At the DFT-r2SCAN level, Au₃AgMg₂ (space group C2/m, No. 12) shows an imaginary part of the dielectric constant due to interband transitions at 3 eV of 7.4 and an imaginary part of the dielectric constant due to interband transitions at 5 eV of 3.7. According to r²SCAN shifted to the HSE06 gap, La₂(SeO₄)₃ (lanthanum selenate) (space group C2/c, No. 15) has an optical absorption edge at 1 μm⁻¹ (direct transitions only) of 6.55 eV, a calculated offset of the absorption onset above the band gap of 0.37 eV, an optical absorption edge at 10 μm⁻¹ (direct transitions only) of 7.01 eV, an α_dir(589 nm) of 0.00 per μm and a η_max of an ideal 0.5 μm thick solar cell (direct transitions only) of 0.0 %.